When NaCu2PSe4 (I-42m) is calculated with DFT-r2SCAN, the electron density of states mass is 0.21 m_e, the effective density of conduction states at 300 K is 2.4e+18 per cm³, the distance to the next conduction band is 0.83 eV, the hole mass is 0.85 m_e, the hole density of states mass is 1.4 m_e and the effective density of valence states at 300 K is 4.2e+19 per cm³.
We ran DFT-r2SCAN on LaCuOSe (P4/nmm) and found that its electron density of states mass is 0.83 m_e, its effective density of conduction states at 300 K is 1.9e+19 per cm³, its distance to the next conduction band is 0.22 eV, its hole mass is 0.87 m_e, its hole density of states mass is 2.0 m_e and its effective density of valence states at 300 K is 7.1e+19 per cm³. In experiments on LaCuOSe (P4/nmm), the hole mass is 1.6 m_e (1.7e+21 carriers per cm³, 298 K, Mg-doped, degenerate p-type, epitaxial film, free-carrier absorption).
When Fe5O3F7 (C2) is calculated with r²SCAN+U, the electron density of states mass is 15 m_e, the effective density of conduction states at 300 K is 1.4e+21 per cm³, the distance to the next conduction band of its spin is 0.03 eV, the distance to the conduction bottom of the other spin is 0.27 eV, the hole density of states mass is 14 m_e and the effective density of valence states at 300 K is 1.3e+21 per cm³.
When KNa2FeH6 (P-1) is calculated with DFT-r2SCAN, the electron density of states mass is 7.0 m_e, the effective density of conduction states at 300 K is 4.7e+20 per cm³, the distance to the next conduction band of its spin is 1.09 eV, the hole mass is 50 m_e, the hole density of states mass is 24 m_e and the effective density of valence states at 300 K is 3e+21 per cm³.
We ran DFT-r2SCAN on Bi7Ta3O18 (C2/m) and found that its electron density of states mass is 3.7 m_e, its effective density of conduction states at 300 K is 1.8e+20 per cm³, its distance to the next conduction band is 0.05 eV, its hole mass is 3.8 m_e, its hole density of states mass is 3.5 m_e and its effective density of valence states at 300 K is 1.6e+20 per cm³.
We ran r²SCAN+rVV10 on UCl4F (I4/m) and found that its electron density of states mass is 21 m_e, its effective density of conduction states at 300 K is 2.4e+21 per cm³, its distance to the next conduction band of its spin is 0.07 eV, its hole density of states mass is 37 m_e, its effective density of valence states at 300 K is 5.7e+21 per cm³ and its distance to the next valence band of its spin is 0.78 eV.
We ran DFT-r2SCAN on SrTaO2N (Ima2) and found that its electron density of states mass is 1.0 m_e, its effective density of conduction states at 300 K is 2.6e+19 per cm³, its distance to the next conduction band is 0.00 eV, its hole mass is 0.60 m_e, its hole density of states mass is 1.9 m_e and its effective density of valence states at 300 K is 6.5e+19 per cm³.
When RbSn3Cl7 (C2/m) is calculated with r²SCAN+rVV10, the electron density of states mass is 1.1 m_e, the effective density of conduction states at 300 K is 2.9e+19 per cm³, the distance to the next conduction band is 0.68 eV, the hole mass is 1.3 m_e, the hole density of states mass is 3.1 m_e and the effective density of valence states at 300 K is 1.4e+20 per cm³.